Within PBEsol on r²SCAN+rVV10 geometries, a free-standing ZrO2 slab (parent phase: polar orthorhombic Pca21, orientation: (011), cation layers: 8) (polar c axis, 1×2 supercell, 1 OH⁻ adsorbed on the positive surface and as many H⁺ on the negative surface per 76 Å² cell) (remark: not checked against measurements; sensitive to the arrangement of H) is found to have a vacuum level at the polarization's positive face minus that at its negative face of -0.09 eV.
Within HSE06 on r²SCAN+rVV10 geometries, a free-standing (001) film of 6 cation layers cut from polar orthorhombic (Pca21) HfO2 (polar axis c, with 1 × (O replaced by NH) on each face per 26 Å² cell, faces named by its polarization as cut) (remark: not checked against measurements; the film left that phase as it relaxed, and what it became depends on the search; sensitive to the arrangement of H) is found to have a vacuum level at the polarization's positive face minus that at its negative face of 0.00 eV.